First-principles data

Calculations on BrCl (Cmcm) (-1% biaxial strain in the (100) plane) with rVV10 (remark: doubtful: it relaxed to a cell whose proportions differ from the given one's by over 8%; without LO-TO splitting) yield a highest Γ-point phonon frequency of 263 cm-1. With PBEsol, we obtain for Ru2WSi (P4/mmm) (remark: without LO-TO splitting) a highest Γ-point phonon frequency of 356 cm-1. With r2SCAN, we obtain for SrKSb (F-43m) (remark: without LO-TO splitting) a highest Γ-point phonon frequency of 133 cm-1. With PBEsol, we obtain for SnRh2Y (I4/mmm) (remark: without LO-TO splitting) a highest Γ-point phonon frequency of 213 cm-1. With MACE-MPA-0 (machine-learned potential), we obtain for FeReB2 (Amm2) (remark: without LO-TO splitting) a highest Γ-point phonon frequency of 646 cm-1. Calculations on InAg2NaCl6 (R3) with PET-OMat-S (machine-learned potential) (remark: without LO-TO splitting) yield a highest Γ-point phonon frequency of 251 cm-1. With PET-OMAD-S (machine-learned potential), we obtain for NiTiGe half-Heusler (remark: without LO-TO splitting) a highest Γ-point phonon frequency of 286 cm-1. Calculations on AlGaInP3 (P3m1) (+1% (0001) biaxial strain) with PBEsol (remark: without LO-TO splitting) yield a highest Γ-point phonon frequency of 432 cm-1. With r2SCAN+rVV10, we obtain for Sn3WS5Se3 (Pm) (remark: without LO-TO splitting) a highest Γ-point phonon frequency of 377 cm-1. With PBEsol, we obtain for BiCoS (Pmn21) (+2.25% (010) biaxial strain, out-of-plane dimension fixed) (remark: without LO-TO splitting) a highest Γ-point phonon frequency of 309 cm-1. With PET-OMat-S (machine-learned potential), we obtain for Cs2Mg2SbBi (P4mm) (remark: without LO-TO splitting) a highest Γ-point phonon frequency of 234 cm-1. With PBEsol, we obtain for Mg4RhPd2Au (R-3m) (-2% uniaxial strain along [0001]) (remark: without LO-TO splitting) a highest Γ-point phonon frequency of 317 cm-1. With PET-OMAD-S (machine-learned potential), we obtain for Ba5Te3SSe (Cm) (remark: without LO-TO splitting) a highest Γ-point phonon frequency of 162 cm-1. With HSE06, we obtain for ZrNbRe2 (P4/mmm) (+2.25% shear strain between [100] and [001]) (remark: without LO-TO splitting) a highest Γ-point phonon frequency of 293 cm-1. Calculations on Ti4Sc2C3 (C2/m) (in the unit cell of Zr4Sc2C3) with PET-MAD-S 1.6 (machine-learned potential) (remark: without LO-TO splitting) yield a highest Γ-point phonon frequency of 502 cm-1. With PET-OMAD-S (machine-learned potential), we obtain for Ga5N2P3 (Imm2) (remark: without LO-TO splitting) a highest Γ-point phonon frequency of 554 cm-1. With MACE-MPA-0+D3(BJ) (machine-learned potential), we obtain for Ga7InSe6S2 (P3m1) (-2% [11-20] uniaxial strain) (remark: without LO-TO splitting) a highest Γ-point phonon frequency of 313 cm-1. With PBEsol, we obtain for Sc2InAl3N6 (P3m1) (remark: without LO-TO splitting) a highest Γ-point phonon frequency of 739 cm-1. Calculations on CsGeSbCl6 (P312) with PET-OMAD-S (machine-learned potential) (remark: without LO-TO splitting) yield a highest Γ-point phonon frequency of 239 cm-1. Calculations on HgSrO2 (P63/mmc) with r2SCAN+D3(BJ)-ATM (remark: without LO-TO splitting) yield a highest Γ-point phonon frequency of 728 cm-1. Calculations on In2Au (Fm-3m) (+1% (110) biaxial strain) with LDA (remark: without LO-TO splitting) yield a highest Γ-point phonon frequency of 138 cm-1. Calculations on AlIn3P2Sb2 (P3m1) (in the unit cell of Ga3AlP2Sb2) with MACE-MPA-0 (machine-learned potential) (remark: without LO-TO splitting) yield a highest Γ-point phonon frequency of 447 cm-1. With PET-MAD-S 1.6 (machine-learned potential), we obtain for CdSn2S2Se (P3m1) (remark: without LO-TO splitting) a highest Γ-point phonon frequency of 226 cm-1. With LDA, we obtain for GaNiP (F-43m) (remark: without LO-TO splitting) a highest Γ-point phonon frequency of 237 cm-1.